According to DFT-r2SCAN, CLa3S2 [C2/m, No. 12] has a shear modulus G of 49 GPa and a tensile modulus of 124 GPa.
At the DFT-r2SCAN level, HfNiAu [P-6m2] shows a spin polarization of the current (negative for minority spin) of 0.00 %, a min. plasma freq. over all directions of 4.65 eV, a maximum plasma frequency over all directions of 5.65 eV, a ρ × λ of 8.7 10⁻¹⁶ Ω m², a ρλ figure of merit along the optimum axis of 8.1 10⁻¹⁶ Ω m² and a ρ × λ (worst-case axis) of 10.0 10⁻¹⁶ Ω m².
According to Boltzmann equation in r2SCAN+U, Ca4Ag2O7 (calcium silver oxide) [P21/c, No. 14] has a mean phonon Γ/ω (r2SCAN+U, 300 K) of 21.6 %.
According to DFT-HSE06, LuBiS3 (lutetium bismuth sulfide) [Pnma, No. 62] has a calculated direct band gap of 2.37 eV, a calculated band gap including spin-orbit coupling of 1.73 eV, a density of 7.02 g/cm^3 and a signed distance to the hull of all other phases (positive above) of 36 meV atom⁻¹.